When B1 Fe2 O4 (P21/c) is calculated with r2SCAN+U, the net magnetic moment is 0.00 μB/atom.
When a (001)-oriented surface of Bi1 Nd1 O6 Sr2 (P21/c) (outermost layer O, subsurface 2 Sr, from the bulk band edges) is calculated with r2SCAN (remark: 4f levels left out), the electron affinity is 2.12 eV.
When a (101)-oriented surface of Bi1 Ga1 Ni2 Zr2 (I-42d) (outermost layer Ni, subsurface ZrBi, Ni and ZrGa, from the bulk band edges) is calculated with HSE06, the ionization energy is 4.26 eV.
We ran r2SCAN on a (001)-oriented surface of Al3 Fe2 Si3 (P21/c) (outermost layer a half-occupied layer of Si, subsurface 2 Al) and found that its work function is 4.44 eV.
When a Dy dopant on a Sn site in AlSnSbO₆ (P-31c) is calculated with r2SCAN with HSE06 band edges (remark: further charges may be stable), the unpaired electrons outside 4f shells (charge 0) is 1 and the unpaired electrons outside 4f shells (charge -1) is 0.00.
In the lab, NbN (phase not stated) shows a work function of 3.92 eV. We ran r2SCAN on a (10-11)-oriented surface of delta′-niobium nitride (P63/mmc) (outermost layer N, subsurface Nb) and found that its work function is 4.33 eV.
We ran HSE06 on a (100)-oriented surface of Bi6 O16 S2 Zn1 (C2) (outermost layer O, subsurface O, from the bulk band edges) and found that its electron affinity is 2.34 eV.
We ran r2SCAN+rVV10 with HSE06 band edges on the point defect Cd_Ho in Cd1 Cs1 Ho1 Te3 (Cmcm) (at the allowed chemical potentials that minimize its formation energy) (remark: further charges may be stable) and found that its formation energy with Fermi level in mid gap is 0.14 eV.
When the (010) surface of BaSrLaBiO6 (P-1) (ending in O over O and Sr, from the bulk band edges) is calculated with r2SCAN, the electron affinity is 3.40 eV.
When a (100)-oriented surface of aluminum arsenate (AlAsO4) (I-4) (outermost layer O, subsurface O and AlAs) is calculated with r2SCAN, the surface energy is 1.01 J/m2.
We ran r2SCAN+U on a (10-12)-oriented surface of Cs1 F6 Fe3 O6 Se2 (P-3m1) (outermost layer F, subsurface O, from the bulk band edges) and found that its electron affinity is 5.21 eV.
We ran r2SCAN with HSE06 band edges on the point defect H_i in calcium selenogallate (CaGa2Se4) (Fddd) (at the allowed chemical potentials that minimize its formation energy) and found that its formation energy with Fermi level in mid gap is 1.90 eV.
We ran r2SCAN on the (100) surface of Sr11In3Al4 (Fm-3m) (ending in Sr6In4 over 4 Sr) and found that its work function is 2.93 eV.
We ran DD-RSH-CAM on the point defect F_Te in Ga2 S2 Te1 (Cc) and found that its transition level above valence band (+1/-1) is 1.73 eV and its transition level below conduction band (+1/-1) is 1.18 eV.
When a (001)-oriented surface of As3 Cd2 P1 Sn2 (C2) (outermost layer a half-occupied layer of As, subsurface Cd, from the bulk band edges) is calculated with r2SCAN+rVV10, the ionization energy is 4.75 eV.
When the point defect Al_Zn in Ba1 H2 O10 V2 Zn3 (R-3m) is calculated with HSE06 (remark: further charges may be stable; By its imaginary polar vibration the perfect crystal would distort at 0 K, and these numbers are for the undistorted form), the transition level above valence band (+1/0) is 3.39 eV and the transition level below conduction band (+1/0) is 1.26 eV.
We ran r2SCAN+rVV10 on I-copper tungsten sulfide and found that its cohesive energy with spin-orbit coupling is 4.58 eV/atom.
We ran r2SCAN with HSE06 band edges on the point defect Ta_Ga in Ga1 O5 Sr1 Ta1 (C2/c) (remark: further charges may be stable) and found that its emission width at 300 K (hole capture at charge +1) is 0.78 eV.
When interstitial F in CdSnF6 (R-3) is calculated with r2SCAN with HSE06 band edges, the unpaired electrons (charge +1) is 0.00, the unpaired electrons (charge 0) is 1 and the unpaired electrons (charge -1) is 0.00.
We ran r2SCAN on the (001) surface of NaCuZr2F11 (P-1) (ending in half a plane of Na over F, from the bulk band edges) and found that its electron affinity is 5.72 eV.
We ran r2SCAN+rVV10 with HSE06 band edges on the point defect v_Br in Br9 Rb3 Sb2 (P21/c) (Wyck. 4e, frac. coords [0.18, 0.7, 0.61]) and found that its transition level above valence band (+1/0) is 1.37 eV, its transition level below conduction band (+1/0) is 1.39 eV, its transition level above valence band (0/-1) is 2.04 eV and its transition level below conduction band (0/-1) is 0.71 eV.
When a (110)-oriented surface of Mg4 P6 Rh7 (Im-3m) (outermost layer a half-occupied layer of Rh, subsurface 2 P and, on the other side, outermost layer a half-occupied layer of Rh, subsurface Mg2RhP2) is calculated with r2SCAN, the mean surface energy is 1.66 J/m² and the mean tensile surface stress averaged over directions is 1.3 N/m.
When a (110)-oriented surface of Ag1 In1 Mg2 Se4 (Cm) (outermost layer Se, subsurface Mg, from the bulk band edges) is calculated with r2SCAN+rVV10, the electron affinity is 4.45 eV.
We ran HSE06 on the (10-11) surface of Hf2Ru3Sb2 (R3m) (ending in Hf over Ru, Sb, Ru, Hf and Ru, from the bulk band edges) and found that its ionization energy is 3.25 eV.
We ran r2SCAN+rVV10 on C6H6BrClKNO3S (P21/c) and found that its layer spacing in the crystal is 15.26 Å and its shortest contact between layers is 2.64 Å.
We ran r2SCAN with HSE06 band edges on interstitial O in La4Al2O9 (P21/c) (in the growth that favours it most) (remark: further charges may be stable) and found that its formation energy with Fermi level at valence band top (charge 0) is 1.57 eV, its formation energy with Fermi level at valence band top (charge -1) is 4.20 eV and its formation energy with Fermi level at valence band top (charge -2) is 6.61 eV.
We ran HSE06 on the (110) surface of SrMgSi2P4 (I-4) (ending in P over SrSi, from the bulk band edges) and found that its electron affinity is 2.37 eV.
We ran r2SCAN+rVV10 on a (100)-oriented surface of NaBC6H3F5 (P21) (outermost layer HF, subsurface F, from the bulk band edges) and found that its electron affinity is 2.15 eV.
We ran r2SCAN+rVV10 on the (101) surface of ZrSeS2 (P21/m) (ending in S over Se) and found that its surface energy is 0.39 J/m2.
When S1 Se2 Zn3 (Cc) is calculated with r2SCAN, the nearest neighbours (Zn–S) is 2.34 Å and the nearest neighbours (Zn–Se) is 2.44 Å.
When interstitial Sn diffusion in zinc-blende gallium antimonide (2+ charge state) is calculated with HSE06, the migration barrier (in all three dimensions) is 1.52 eV.
When a (110)-oriented surface of L12 MgAg3 (outermost layer 2 Ag, subsurface MgAg) is calculated with r2SCAN, the work function is 4.18 eV.